Ga1 Si3 V2 (#43) / r2SCAN meta-GGA (remark: doubtful: the reference from which the result counts may be unsound) / formation energy referenced to the Fddd phases of VGa2 and VSi2: -31.51 meV atom⁻¹